Simulation summary

Task: estimate the vdW-DF-cx result for C4Cl3CoO4Si (R3) ([11-20] axis strained uniaxially by -0.75%) (remark: doubtful).
Answer: average electron effective mass 7.73 mₑ

Q: What does AK13 give for AlGa4NP4 (P1) (-0.8% biaxial strain in the (001) plane)?
A: The average electron effective mass is 0.41 mₑ.

Q: What does DFT-LDA give for 2H-BaNiO3 (P63/mmc)?
A: The average electron effective mass is 1.31 mₑ.

Task: estimate the HSE06+D3(BJ) result for C14H18Br2N2Pd (P-1) (at a pressure of 4 GPa).
Answer: average electron effective mass 2.65 mₑ

Task: estimate the r2SCAN+rVV10 result for ordered WS1.5Se0.5 (Cm) (biaxially strained by +2.4% in the (100) plane, cell otherwise fixed) (remark: doubtful).
Answer: average electron effective mass 0.42 mₑ

Task: estimate the sX-LDA result for ZrSi3C4 (Amm2).
Answer: average electron effective mass 0.43 mₑ

Q: What does rVV10 give for C4Br6 (C2/m) (remark: doubtful)?
A: The average electron effective mass is 1.51 mₑ.

Task: estimate the rev-vdW-DF2 result for GeP2O6F2 (P-3) (on the lattice of SnP2O6F2).
Answer: average electron effective mass 0.86 mₑ